First-principles data

monoclinic Sn₃GeO₅ in P2₁, No. 4, neutral tin vacancy (site 2 of 3), supercell size: 36 atoms, reference: pure elements by r2SCAN meta-GGA -> formation energy 2.05 eV